First-principles data

| formula | space group | system | measured | method | remark | result |
|---|---|---|---|---|---|---|
| WSe3 | Pm-3m | - | - | r2SCAN+D3(BJ) | - | density 5.948 g/cm³; mean distance to the nearest neighbour 2.449 Å; lattice constant a 4.897 Å; shortest distance from W to another atom 2.449 Å |
| PbHgS2 | P-4m2 | - | - | r²SCAN | - | volume 30.6 Å³ per atom |
| BaSrSn | Imm2 | - | - | DFT-LDA | doubtful: it includes the strain energy of another functional's geometry | energy of formation -0.55 eV per atom |
| Cs2RbCrF6 | Fm-3m | - | - | PBE+U | - | lattice constant a 9.355 Å |
| In3GaN4 | Pm | +3.6% shear strain between [010] and [100] | - | DFT-LDA | - | energy relative to the unstrained cell 3.232 meV/atom; shear stress 2.022 GPa |
| YScInN3 | C2/m | C2/m order with 57% unlike pairs | - | PET-OMAD-S (machine-learned potential) | - | energy of formation -1.23 eV per atom |
| Mo2V2S7Se | Pm | -3% uniaxial strain along [001], other dimensions held | - | PBE+D3(BJ) | - | mean distance to the nearest neighbour 2.373 Å; shortest distance from V to its first shell of neighbours 2.336 Å; longest distance from V to its first shell of neighbours 2.343 Å |
| PZT 50/50 | Pmm2 | +2.4% biaxial strain in the (010) plane, other dimensions held | - | DFT-LDA | - | theoretical smallest direct gap 2.202 eV |
| CdSiAsCl | P3m1 | at 4 GPa | - | vdW-DF-C09 | - | volume 23.2 Å³ per atom |
| ScCo6Ge6 | P6/mmm | - | a = 5.056, c = 7.799 Å (HfFe6Ge6 type) | GGA-PBE | - | lattice constant a 5.054 Å; lattice constant c 7.770 Å |
| Sr2HfZrN4 | C2/m | +3% uniaxial strain along [100] | - | PET-OMat-S (machine-learned potential) | - | volume 14.9 Å³ per atom |
| Ca3SiSe | Imma | -3% biaxial strain in the (001) plane | - | MACE-MPA-0+D3(BJ) (machine-learned potential) | - | energy relative to the unstrained cell 7.761 meV/atom; mean in-plane stress, positive in tension -1.528 GPa |
| NaF | Fm-3m | on the lattice of AgF | unstrained NaF (NaCl structure, Fm-3m): band gap 11.6 eV | HSE | - | theoretical band gap 7.64 eV |
| Tl2BrCl | P4/mmm | - | - | optB88-vdW | without LO-TO splitting | top optical phonon 81 cm⁻¹ |
| GeSi2N4 | P21/m | +1% uniaxial strain along [001] | - | SevenNet-0 (machine-learned potential) | - | volume 11.3 Å³ per atom |
| La2TiFeS6 | Fm-3m | - | - | GGA-PBEsol | - | energy of formation -1.43 eV per atom |
| TiZr2N3 | P-3m1 | - | - | SevenNet-l3i5 (machine-learned potential) | - | volume 11.4 Å³ per atom |
| SnGeO2 | Cm | - | - | DFT-LDA | - | theoretical band gap 1.50 eV |
| Nb4CN3 | Pm | - | - | DFT-LDA | - | density of states within about 0.2 eV of the Fermi level 0.455 states/eV per atom |
| CsRbCl2 | P4/mmm | +2% biaxial strain in the (001) plane | - | GGA-PBE | - | energy relative to the unstrained cell 2.814 meV/atom; mean in-plane stress, positive in tension 0.728 GPa |
| WVO4 | P21/c | spins ferromagnetic | - | r²SCAN | - | density of states within about 0.4 eV of the Fermi level 0.332 states/eV per atom; spin polarisation near the Fermi level 51.83 %; largest spin moment on one atom 1.975 μB |
| SnZnO2 | - | atomically thin sheet | - | GGA-PBE | doubtful | electron affinity 5.34 eV |
| γ-Li3AsO4 | Pnma | +1.5% biaxial strain in the (001) plane | - | mBJ | doubtful: the differences between the cells may be largely numerical noise or rounding | mean electron mass 0.82 electron masses |
| WMoN2 | P-3m1 | +3% biaxial strain in the (0001) plane, other dimensions held | - | PET-OMat-S (machine-learned potential) | - | energy relative to the unstrained cell 41.19 meV/atom; mean in-plane stress, positive in tension 20.02 GPa |